{"compound": "cubic Sc₂O₃", "space_group": "Ia3̄", "system": "N_O–Vac_Sc center, charge +1, C1 symmetry", "method": "RPBE at r2SCAN's lattice", "interatomic distance d_N–O from the defect N, averaged over 2 adjacent O atoms [Å]": 1.379}
{"compound": "hexagonal La₂O₃", "space_group": "P3̄m1", "system": "Al_La–N_O center, charge +4, at a 4-fold site of O, C1 symmetry", "method": "HSE06 at r2SCAN's lattice", "interatomic distance d_N–O from the defect N, averaged over 2 adjacent O atoms [Å]": 1.335, "interatomic distance d_Al–O from the defect Al, averaged over 3 adjacent O atoms [Å]": 1.763}